With rev-vdW-DF2, we obtain for the reaction MoO(NH)(OH)* → MoO2(NH)* + H* on Mo/N-terminated β-Mo2N(001) (remark: this method puts whole depositions too far uphill) a reaction energy E_rxn, non-interacting separate adsorbates of -0.57 eV.